DFT results

bare (110)-oriented tantalum surface, surface Ta atom (bonded to H and 10 Ta, and to Si of the adsorbate; 0.1 Å above the adsorbate-free surface's top heavy atom) beside reacted SiH(NMe2)3 (split into C6H18N3Si (on Ta) and H (on Ta)), θ = 0.81 nm⁻² by r2SCAN ΔSCF on r2SCAN+rVV10 geometries (remark: its lab check passed, but had no case like this; other products may be lower) → core-level Ta 4f7/2 binding energy (from the Fermi level, calibrated to one measured line) 21.89 eV, core-level Ta 4f7/2 binding-energy shift (relative to the substrate's own line) 0.32 eV, initial-state part of the Ta 4f7/2 shift (relative to the substrate's own line) 0.31 eV, final-state (screening) part of the Ta 4f7/2 shift (relative to the substrate's own line) 0.01 eV